Calculated properties

low-density non-crystalline InGaZnO4 (mass density 4.75 g/cm³), O atom (neighbours Ga at 1.88 Å (which has 4 O), Ga at 1.91 Å (4 O), In at 2.29 Å (5 O); 2.28 Å from the defect) at an O vacancy (charge +2; the missing O was bonded to 2 In and 1 Ga; nearest metals In at 1.9 Å, In at 2.5 Å, Ga at 2.7 Å, Ga at 3.4 Å and In at 3.8 Å) by LAK with a full core hole on r²SCAN geometries (remark: such values missed their lab check; a learned potential made the glass) -> ΔE_onset (O K-edge XAS, relative to the same atom without the defect) -0.58 eV, ΔE_centroid (O K-edge XAS, relative to the same atom without the defect) -0.33 eV
a-In–Ga–Zn–O with cation ratio In:Ga:Zn = 4:1:1, O atom (of a hydroxyl; neighbours In at 2.20 Å (which has 6 O), In at 2.21 Å (6 O), In at 2.38 Å (5 O); H at 0.967 Å; 0.97 Å from the defect) at interstitial H (charge +1; as a hydroxyl; nearest metals In at 2.6 Å, In at 2.7 Å, In at 2.7 Å, In at 3.0 Å and In at 3.1 Å) by r²SCAN with a full core hole (remark: such values missed their lab check; a learned potential made the glass) -> ΔE_onset (O K-edge XAS, relative to the same atom without the defect) 1.78 eV, ΔE_centroid (O K-edge XAS, relative to the same atom without the defect) 0.94 eV
a-In–Ga–Zn–O with cation ratio In:Ga:Zn = 3:2:1, O atom (of a hydroxyl; neighbours Ga at 1.88 Å (which has 4 O), Zn at 2.07 Å (5 O); H at 0.969 Å; 0.97 Å from the defect) at interstitial H (charge +1; as a hydroxyl; nearest metals Ga at 2.4 Å, Zn at 2.5 Å, Ga at 2.8 Å, Zn at 2.9 Å and Ga at 3.1 Å) by LAK with a full core hole on r²SCAN geometries (remark: such values missed their lab check; a learned potential made the glass) -> ΔE_onset (O K-edge XAS, relative to the same atom without the defect) 1.18 eV, ΔE_centroid (O K-edge XAS, relative to the same atom without the defect) 0.49 eV
amorphous Ga-Zn oxide (Ga:Zn = 1:1), O atom (neighbours Ga at 1.84 Å (which has 4 O), Ga at 1.96 Å (5 O), Zn at 2.02 Å (4 O); 1.92 Å from the defect) at an O vacancy (charge +2; the missing O was bonded to 2 Ga and 1 Zn; nearest metals Ga at 1.9 Å, Ga at 2.0 Å, Zn at 2.2 Å, Zn at 3.1 Å and Ga at 3.2 Å) by r²SCAN with a full core hole (remark: such values missed their lab check; a learned potential made the glass) -> ΔE_onset (O K-edge XAS, relative to the same atom without the defect) 0.34 eV, ΔE_centroid (O K-edge XAS, relative to the same atom without the defect) -0.18 eV
amorphous In-Ga oxide (In:Ga = 1:2), O atom (of a hydroxyl; neighbours Ga at 1.91 Å (which has 5 O), Ga at 2.07 Å (5 O), In at 2.31 Å (6 O); H at 1.003 Å; 1.0 Å from the defect) at interstitial H (charge +1; as a hydroxyl; nearest metals Ga at 2.3 Å, Ga at 2.5 Å, Ga at 2.6 Å, In at 2.8 Å and In at 2.9 Å) by LAK with a full core hole on r²SCAN geometries (remark: such values missed their lab check; a learned potential made the glass) -> ΔE_onset (O K-edge XAS, relative to the same atom without the defect) 2.10 eV, ΔE_centroid (O K-edge XAS, relative to the same atom without the defect) 1.12 eV
amorphous In-Zn-O with In:Zn = 1:2, O atom (neighbours Zn at 1.88 Å (which has 3 O), Zn at 1.99 Å (4 O), Zn at 2.14 Å (4 O), In at 2.20 Å (6 O); 3.05 Å from the defect) at an O vacancy (charge +2; the missing O was bonded to 4 Zn; nearest metals Zn at 2.0 Å, Zn at 2.1 Å, Zn at 2.3 Å, Zn at 2.5 Å and Zn at 3.5 Å) by r²SCAN with a full core hole (remark: such values missed their lab check; a learned potential made the glass; includes a lasting rearrangement of the glass) -> ΔE_onset (O K-edge XAS, relative to the same atom without the defect) -0.52 eV, ΔE_centroid (O K-edge XAS, relative to the same atom without the defect) 0.02 eV
a-In–Ga–Zn–O with cation ratio In:Ga:Zn = 5:1:3, O atom (neighbours In at 2.06 Å (which has 4 O), In at 2.21 Å (6 O), In at 2.24 Å (5 O), In at 2.25 Å (6 O); 2.52 Å from the defect) at an O vacancy (charge +2; the missing O was bonded to 3 In and 1 Zn; nearest metals Zn at 2.2 Å, In at 2.4 Å, In at 2.5 Å, In at 2.6 Å and In at 3.0 Å) by r²SCAN with half a core hole (remark: such values missed their lab check; a learned potential made the glass) -> ΔE_onset (O K-edge XAS, relative to the same atom without the defect) -0.14 eV, ΔE_centroid (O K-edge XAS, relative to the same atom without the defect) 0.12 eV
a-In–Ga–Zn–O with cation ratio In:Ga:Zn = 1:4:1, O atom (of a hydroxyl; neighbours Ga at 1.90 Å (which has 4 O), Ga at 2.05 Å (5 O); H at 0.984 Å; 0.98 Å from the defect) at interstitial H (charge +1; as a hydroxyl; nearest metals Ga at 2.4 Å, Ga at 2.4 Å, Ga at 2.8 Å, Zn at 3.0 Å and Ga at 3.1 Å) by r²SCAN with half a core hole (remark: such values missed their lab check; a learned potential made the glass) -> ΔE_onset (O K-edge XAS, relative to the same atom without the defect) 1.69 eV, ΔE_centroid (O K-edge XAS, relative to the same atom without the defect) 0.88 eV
amorphous In-Zn-O with In:Zn = 5:1, O atom (of a hydroxyl; neighbours In at 2.18 Å (which has 6 O), In at 2.19 Å (5 O), In at 2.32 Å (6 O); H at 0.983 Å; 0.98 Å from the defect) at interstitial H (charge +1; as a hydroxyl; nearest metals Zn at 2.3 Å, In at 2.4 Å, In at 2.4 Å, In at 2.6 Å and In at 3.7 Å) by r²SCAN with a full core hole (remark: such values missed their lab check; a learned potential made the glass) -> ΔE_onset (O K-edge XAS, relative to the same atom without the defect) 2.26 eV, ΔE_centroid (O K-edge XAS, relative to the same atom without the defect) 1.27 eV
amorphous In-Ga-O with In:Ga = 1:1, O atom (neighbours Ga at 1.85 Å (which has 4 O), In at 2.10 Å (5 O), In at 2.18 Å (6 O); 3.98 Å from the defect) at an O vacancy (charge +2; the missing O was bonded to 3 Ga; nearest metals Ga at 2.0 Å, Ga at 2.2 Å, Ga at 2.3 Å, Ga at 3.2 Å and In at 3.5 Å) by LAK with a full core hole on r²SCAN geometries (remark: such values missed their lab check; a learned potential made the glass) -> ΔE_onset (O K-edge XAS, relative to the same atom without the defect) 0.34 eV, ΔE_centroid (O K-edge XAS, relative to the same atom without the defect) -0.07 eV
amorphous Ga-Zn-O with Ga:Zn = 5:1, O atom (neighbours Ga at 1.78 Å (which has 4 O), Zn at 1.95 Å (5 O), Zn at 1.97 Å (4 O); 3.54 Å from the defect) at an O vacancy (charge 0; the missing O was bonded to 3 Ga and 1 Zn; nearest metals Ga at 1.6 Å, Ga at 1.8 Å, Ga at 2.1 Å, Zn at 2.7 Å and Ga at 3.5 Å) by r²SCAN with a full core hole (remark: such values missed their lab check; a learned potential made the glass) -> ΔE_onset (O K-edge XAS, relative to the same atom without the defect) -0.10 eV, ΔE_centroid (O K-edge XAS, relative to the same atom without the defect) 0.01 eV
amorphous In-Ga oxide (In:Ga = 2:1), O atom (neighbours Ga at 2.03 Å (which has 5 O), In at 2.08 Å (4 O), In at 2.14 Å (6 O); 2.39 Å from the defect) at an O vacancy (charge +2; the missing O was bonded to 4 In; nearest metals In at 2.2 Å, In at 2.4 Å, In at 2.6 Å, In at 2.7 Å and In at 3.5 Å) by r²SCAN with half a core hole (remark: such values missed their lab check; a learned potential made the glass) -> ΔE_onset (O K-edge XAS, relative to the same atom without the defect) -0.48 eV, ΔE_centroid (O K-edge XAS, relative to the same atom without the defect) -0.50 eV
amorphous In-Zn-O with In:Zn = 1:3, O atom (neighbours Zn at 1.87 Å (which has 3 O), Zn at 2.02 Å (4 O), Zn at 2.08 Å (4 O), In at 2.26 Å (5 O); 1.49 Å from the defect) at an O vacancy (charge +2; the missing O was bonded to 1 In and 3 Zn; nearest metals Zn at 2.1 Å, Zn at 2.1 Å, In at 2.5 Å, Zn at 2.8 Å and In at 3.3 Å) by r²SCAN with a full core hole (remark: such values missed their lab check; a learned potential made the glass) -> ΔE_onset (O K-edge XAS, relative to the same atom without the defect) 0.38 eV, ΔE_centroid (O K-edge XAS, relative to the same atom without the defect) 0.20 eV
a-In–Ga–Zn–O with cation ratio In:Ga:Zn = 2:1:3, O atom (neighbours In at 2.13 Å (which has 5 O), In at 2.16 Å (5 O), In at 2.23 Å (6 O), In at 2.27 Å (6 O); 2.84 Å from the defect) at an O vacancy (charge 0; the missing O was bonded to 1 In, 1 Ga and 1 Zn; nearest metals Ga at 1.7 Å, Zn at 1.7 Å, In at 2.2 Å, In at 3.0 Å and Zn at 3.3 Å) by r²SCAN with half a core hole (remark: such values missed their lab check; a learned potential made the glass) -> ΔE_onset (O K-edge XAS, relative to the same atom without the defect) -0.41 eV, ΔE_centroid (O K-edge XAS, relative to the same atom without the defect) -0.30 eV